Formula	Space group	System	Method	Remark	Result
Mg14MnGa	P-6m2	neutral nitrogen interstitial (N_i), 48-atom cell	GGA-PBEsol	doubtful	net μ_spin per cell 10.74 μB
Ca5MgS6	C2/m	calcium-site indium (InCa) (site 1 of 3), 20% In	LDA (VWN)	doubtful	net μ_spin per cell 0.001 μB; maximum site-projected spin moment 0.000 μB
PrZnSbO	P4/nmm	neutral oxygen-site vacancy (VO), 32-atom cell	GGA-PBEsol	-	net μ_spin per cell 17.93 μB
Be5Zn5S8Te2	Cm	Au substituting for Zn (site 3 of 5), 1 in 10	GGA-PBEsol	doubtful	net μ_spin per cell 0.280 μB; maximum site-projected spin moment 0.037 μB
Cs2MnF2Cl4	I4/mmm	neutral fluorine-site vacancy (VF), 36-atom cell	GGA-PBEsol	-	net μ_spin per cell 13 μB; maximum site-projected spin moment 3.278 μB
delafossite copper aluminum oxide	R-3m	copper-site iridium (IrCu), 1 in 16	vdW-DF-C09	doubtful: the moment doesn't fit the electron count, so bands are partly filled on this k-mesh	net μ_spin per cell 1.024 μB; maximum site-projected spin moment 0.722 μB
Hf3Si3N8	C2	neutral nitrogen-site vacancy (VN) (site 4 of 4), 28-atom cell	WC	-	net μ_spin per cell 0.998 μB; maximum site-projected spin moment 0.386 μB
ZrMoO4	I4_1/amd	zirconium-site hafnium (HfZr), 1 in 4	TASK	-	net μ_spin per cell 8.013 μB; maximum site-projected spin moment 1.917 μB
K3Nb2BiO9	P-3m1	neutral niobium-site vacancy (VNb), 30-atom cell	SCAN+rVV10	-	net μ_spin per cell 5 μB; maximum site-projected spin moment 0.899 μB
wolframite indium niobate	-	niobium-site molybdenum (MoNb), 1 in 4	BLYP	-	net μ_spin per cell 1 μB; maximum site-projected spin moment 0.672 μB
Rb2KNbO4	I-42m	neutral potassium-site vacancy (VK), 40-atom cell	r2SCAN+D3(BJ)	-	net μ_spin per cell 1 μB; maximum site-projected spin moment 0.114 μB
RbNaPtF6	P312	neutral interstitial fluorine (F_i), 27-atom cell	GGA-PBEsol	-	net μ_spin per cell 1 μB; maximum site-projected spin moment 0.241 μB
Fr3IrF6	Fm-3m	neutral interstitial iridium (Ir_i), 30-atom cell	EV93	-	net μ_spin per cell 0.993 μB
In3Al5PAs7	Pm	neutral In vacancy (site 2 of 3), 32-atom cell	DFT-LDA	doubtful: the moment doesn't fit the electron count, so bands are partly filled on this k-mesh	net μ_spin per cell 0.694 μB; maximum site-projected spin moment 0.120 μB
BaGa2O4	Cc	Sn substituting for Ga (site 1 of 2), 1 in 8	DFT-LDA	-	net μ_spin per cell 0.958 μB; maximum site-projected spin moment 0.175 μB
gamma-yttrium disilicate	-	yttrium-site titanium (TiY), 1 in 8	GGA-PBEsol	doubtful: the cell isn't fully relaxed	net μ_spin per cell 1 μB; maximum site-projected spin moment 0.713 μB
SrRhCoO6	P312	neutral Rh interstitial, 27-atom cell	TM	-	net μ_spin per cell 2.979 μB; maximum site-projected spin moment 0.492 μB
Rb6HgS4	P6_3mc	mercury-site thallium (TlHg), 1 in 4	r²SCAN	-	net μ_spin per cell 1 μB; maximum site-projected spin moment 0.176 μB
Rb2AsP2	Fmmm	arsenic-site selenium (SeAs), 1 in 6	GGA-PBEsol	doubtful	net μ_spin per cell 0.291 μB; maximum site-projected spin moment 0.028 μB
BaNi4O8	R-3m	Co substituting for Ni (site 1 of 2), 25% Co	HSE12s	-	net μ_spin per cell 1 μB; maximum site-projected spin moment 0.915 μB
lithium zinc germanate	Pmn2_1	neutral lithium-site vacancy (VLi), 32-atom cell	r²SCAN	-	net μ_spin per cell 1 μB; maximum site-projected spin moment 0.218 μB
double perovskite Ba2ZnReO6	-	neutral barium-site vacancy (VBa), 40-atom cell	r2SCAN+rVV10	-	net μ_spin per cell 1.983 μB; maximum site-projected spin moment 0.274 μB
Al2BP2As	P3m1	arsenic-site silicon (SiAs) (next to 4 Al), 1 in 8	HSE	doubtful	net μ_spin per cell 0.000 μB; maximum site-projected spin moment 0.000 μB
calcium tungstate	C2/c	calcium-site lutetium (LuCa), 1 in 4	r²SCAN	-	net μ_spin per cell 0.998 μB
InGaAlAs3	P3m1	neutral As vacancy (next to 3 Al and 1 In), 24-atom cell	DFT-LDA	doubtful: the moment doesn't fit the electron count, so bands are partly filled on this k-mesh	net μ_spin per cell 0.554 μB; maximum site-projected spin moment 0.100 μB
In2Ga2Al3N7	R3m	aluminum-site silicon (SiAl) (site 2 of 3), 16.7% Si	GGA-PBEsol	doubtful	net μ_spin per cell 0.386 μB; maximum site-projected spin moment 0.040 μB
MgCd4ZnTe6	P3m1	tellurium-site antimony (SbTe) (site 5 of 6), 4.17% Sb	MS-PBEl	doubtful: the moment doesn't fit the electron count, so bands are partly filled on this k-mesh	net μ_spin per cell 0.555 μB; maximum site-projected spin moment 0.109 μB
K2NaSbCl6	R3	neutral interstitial chlorine (Cl_i), 30-atom cell	r²SCAN	-	net μ_spin per cell 1 μB; maximum site-projected spin moment 0.209 μB
Ba2MnS3	Pnma	Al substituting for Mn, 25% Al	r²SCAN	not the ground state; doubtful: the moment doesn't fit the electron count, so bands are partly filled on this k-mesh	net μ_spin per cell 14.4 μB; maximum site-projected spin moment 4.257 μB
nickel metasilicate	C2/c	neutral oxygen-site vacancy (VO) (site 3 of 3), 40-atom cell	GGA-PBEsol	-	net μ_spin per cell 16 μB; maximum site-projected spin moment 1.622 μB
Hf2Sn2S5Se3	P3m1	neutral Hf interstitial, 48-atom cell	TM	doubtful	net μ_spin per cell 0.415 μB; maximum site-projected spin moment 0.039 μB
ordered In0.25Ga0.5Al0.25As	Pmm2	neutral arsenic-site vacancy (VAs) (next to 2 Al and 2 In), 32-atom cell	PBEsol+D3(BJ)	doubtful: the moment doesn't fit the electron count, so bands are partly filled on this k-mesh	net μ_spin per cell 0.675 μB; maximum site-projected spin moment 0.041 μB